Computed values

1. CH2CCC* → CH2C* + C2* on Ru(10-15): harmonic transition-state theory on r²SCAN+rVV10//rev-vdW-DF2 (remark: the same calculation in rev-vdW-DF2 missed its lab check on barriers) log₁₀ of the forward rate constant kf (s⁻¹) at 200 °C 3.9, log₁₀ of the forward rate constant kf (s⁻¹) at 300 °C 5.5, log₁₀ of the forward rate constant kf (s⁻¹) at 400 °C 6.7, log10 of the reverse rate constant in s⁻¹ at 300 °C, per site at unit coverages -4.0
2. SiHN(CH3)2* → N(CH3)2* + SiH* on Mo(321): harmonic transition-state theory on RPBE//rev-vdW-DF2 (remark: further bonds break past the saddle) log₁₀ of the forward rate constant kf (s⁻¹) at 200 °C 10.8, log₁₀ of the forward rate constant kf (s⁻¹) at 300 °C 11.2, log₁₀ of the forward rate constant kf (s⁻¹) at 400 °C 11.5, log10 of the reverse rate constant in s⁻¹ at 300 °C, per site at unit coverages 3.4
3. the reaction ZnCl2* → ZnCl* + Cl* on Rh(111) precovered with 11.9 Zn per nm², 1.01 nm² cell: harmonic transition-state theory on optB88-vdW//rev-vdW-DF2 (remark: the same calculation in rev-vdW-DF2 missed its lab check on clean surfaces' barriers; the surface itself rearranges; an adsorbed state may be short-lived) log₁₀ of the forward rate constant kf (s⁻¹) at 200 °C 12.2, log₁₀ of the forward rate constant kf (s⁻¹) at 300 °C 12.2, log₁₀ of the forward rate constant kf (s⁻¹) at 400 °C 12.2
4. reaction Ru(cyclo[CH2CHCHCHCHCH])(C6H6)* → Ru(C6H6)* + cyclo[CH2CHCHCHCHCH]* on Ru/Si-terminated CsCl-type RuSi(110): harmonic transition-state theory on RPBE//rev-vdW-DF2 log₁₀ of the forward rate constant kf (s⁻¹) at 200 °C 6.8, log₁₀ of the forward rate constant kf (s⁻¹) at 300 °C 8.2, log₁₀ of the forward rate constant kf (s⁻¹) at 400 °C 9.1, log10 of the reverse rate constant in s⁻¹ at 300 °C, per site at unit coverages -9.3
5. reaction Ir(cyclo[CH2CH2CHCHCH2CHCHCH])(EtCp)* → Ir(EtCp)* + cyclo[CH2CH2CHCHCH2CHCHCH]* on Al/Ir-terminated IrAl(110): harmonic transition-state theory on RPBE//rev-vdW-DF2 log₁₀ of the forward rate constant kf (s⁻¹) at 200 °C 8.0, log₁₀ of the forward rate constant kf (s⁻¹) at 300 °C 8.9, log₁₀ of the forward rate constant kf (s⁻¹) at 400 °C 9.6, log10 of the reverse rate constant in s⁻¹ at 300 °C, per site at unit coverages 0.4
6. on-surface decomposition Al(CH3CH(CH2)CH3)* → Al* + CH3CH(CH2)CH3* over Al/Rh-terminated RhAl(110): harmonic transition-state theory on rev-vdW-DF2 (remark: this method missed its lab check on barriers) log₁₀ of the forward rate constant kf (s⁻¹) at 200 °C -2.0, log₁₀ of the forward rate constant kf (s⁻¹) at 300 °C 0.5, log₁₀ of the forward rate constant kf (s⁻¹) at 400 °C 2.2, log10 of the reverse rate constant in s⁻¹ at 300 °C, per site at unit coverages 7.9
7. AlH3I* dissociation to AlH3* + I* at the (111) surface of copper: harmonic transition-state theory on optB88-vdW//rev-vdW-DF2 (remark: the same calculation in rev-vdW-DF2 missed its lab check on barriers; a bond is so stretched that an adsorbate may be little more than its pieces) log₁₀ of the forward rate constant kf (s⁻¹) at 200 °C 11.4, log₁₀ of the forward rate constant kf (s⁻¹) at 300 °C 11.6, log₁₀ of the forward rate constant kf (s⁻¹) at 400 °C 11.8
8. dissociation of adsorbed SiClCH3 into SiCH3* and Cl* on Si-terminated TaSi2(10-12): harmonic transition-state theory on optB88-vdW//rev-vdW-DF2 (remark: the same calculation in rev-vdW-DF2 missed its lab check on barriers) log₁₀ of the forward rate constant kf (s⁻¹) at 200 °C 8.8, log₁₀ of the forward rate constant kf (s⁻¹) at 300 °C 9.5, log₁₀ of the forward rate constant kf (s⁻¹) at 400 °C 10.0, log10 of the reverse rate constant in s⁻¹ at 300 °C, per site at unit coverages 4.6
9. SiCl3(a) → SiCl2(a) + Cl(a) on CoSi2(110)-Co/Si: harmonic transition-state theory on rev-vdW-DF2 (remark: this method missed its lab check on barriers) log₁₀ of the forward rate constant kf (s⁻¹) at 200 °C 10.9, log₁₀ of the forward rate constant kf (s⁻¹) at 300 °C 11.2, log₁₀ of the forward rate constant kf (s⁻¹) at 400 °C 11.4, log10 of the reverse rate constant in s⁻¹ at 300 °C, per site at unit coverages 11.0
10. the reaction TiF4* + SiCl3* → TiF3* + SiCl3F* on Si-terminated C49-TiSi2(021) (axes a < c < b): harmonic transition-state theory on optB88-vdW//rev-vdW-DF2 (remark: the same calculation in rev-vdW-DF2 missed its lab check on barriers; the saddle is only one stage's, and another may be higher; DFT didn't follow the whole path) base-10 logarithm of the per-site forward rate constant in s⁻¹ at 200 °C and unit coverages 4.4, base-10 logarithm of the per-site forward rate constant in s⁻¹ at 300 °C and unit coverages 5.7, base-10 logarithm of the per-site forward rate constant in s⁻¹ at 400 °C and unit coverages 6.5
11. dissociation of adsorbed Al(C2H5)3 into adsorbed Al(C2H5)2 and C2H5 on Al-terminated θ-CuAl2(001) with 1.1 preadsorbed acetylacetonate ligands per nm², 1.83 nm² cell, acac: acetylacetonate: harmonic transition-state theory on optB88-vdW//rev-vdW-DF2 (remark: the same calculation in rev-vdW-DF2 missed its lab check on clean surfaces' barriers; the surface itself rearranges; it may split as it lands; may be too fast, as any rise to the separated fragments isn't counted) log₁₀ of the forward rate constant kf (s⁻¹) at 200 °C 10.0, log₁₀ of the forward rate constant kf (s⁻¹) at 300 °C 10.5, log₁₀ of the forward rate constant kf (s⁻¹) at 400 °C 10.9
12. reaction Mo(N(CH3)2)* → Mo(CH3NCH2)* + H* on Si-terminated tetragonal MoSi2(112): harmonic transition-state theory on optB88-vdW//rev-vdW-DF2 (remark: the same calculation in rev-vdW-DF2 missed its lab check on barriers; the barrier may be too low, as DFT didn't follow the whole path) log₁₀ of the forward rate constant kf (s⁻¹) at 200 °C 7.3, log₁₀ of the forward rate constant kf (s⁻¹) at 300 °C 8.2, log₁₀ of the forward rate constant kf (s⁻¹) at 400 °C 8.9, log10 of the reverse rate constant in s⁻¹ at 300 °C, per site at unit coverages 5.9
13. the reaction Ir(MeCp)(cod)* + O* → Ir(cyclo[C(CH2)CHCHCHCH])(cod)* + OH* on Ir(111), cod: 1,5-cyclooctadiene: harmonic transition-state theory on r²SCAN+rVV10//rev-vdW-DF2 (remark: the same calculation in rev-vdW-DF2 missed its lab check on barriers) base-10 logarithm of the per-site forward rate constant in s⁻¹ at 200 °C and unit coverages 1.8, base-10 logarithm of the per-site forward rate constant in s⁻¹ at 300 °C and unit coverages 3.7, base-10 logarithm of the per-site forward rate constant in s⁻¹ at 400 °C and unit coverages 5.0, log10 of the reverse rate constant in s⁻¹ at 300 °C, per site at unit coverages -19.9
14. the reaction SiH3SiHSiH3* → SiH3SiH* + SiH3* on Ni-terminated δ-Ni2Si(100) (axes b < a < c): harmonic transition-state theory on RPBE//rev-vdW-DF2 (remark: a bond is so stretched that an adsorbate may be little more than its pieces; the barrier may be too low, as DFT didn't follow the whole path; only an estimate, as no saddle converged) log₁₀ of the forward rate constant kf (s⁻¹) at 200 °C 6.3, log₁₀ of the forward rate constant kf (s⁻¹) at 300 °C 7.5, log₁₀ of the forward rate constant kf (s⁻¹) at 400 °C 8.3
15. CH3CH2CH(ads) → CH3CH2C(ads) + H(ads) on TiSi(210) (Si termination, b < c < a setting): harmonic transition-state theory on r²SCAN+rVV10//rev-vdW-DF2 (remark: the same calculation in rev-vdW-DF2 missed its lab check on barriers) log₁₀ of the forward rate constant kf (s⁻¹) at 200 °C 3.9, log₁₀ of the forward rate constant kf (s⁻¹) at 300 °C 5.6, log₁₀ of the forward rate constant kf (s⁻¹) at 400 °C 6.8, log10 of the reverse rate constant in s⁻¹ at 300 °C, per site at unit coverages 8.1